DFT results

methylated amorphous SiO2 with 2.8 Si-CH3/nm² and 1.4 OH/nm² (model of SiOCH), (benzene)(1,3-cyclohexadiene)ruthenium adsorbed on a full inhibitor layer of (dimethylamino)trimethylsilane (bound by SiMe3(NMe2) + H* → SiC3H9* + C2H7N; 0.7 per nm²), 1.45 nm² supercell by transition-state theory on optB88-vdW//r2SCAN+rVV10 (remark: not checked against measurements; one patch of a glass that a learned potential made; the slab may have a lower form; with estimated vibrations) -> Arrhenius activation energy of molecular desorption (250 °C) 0.72 eV, log10 of the rate constant of molecular desorption in s⁻¹ (150 °C) 9.3, log10 of the rate constant of molecular desorption in s⁻¹ (250 °C) 11.0, log10 of the rate constant of molecular desorption in s⁻¹ (350 °C) 12.1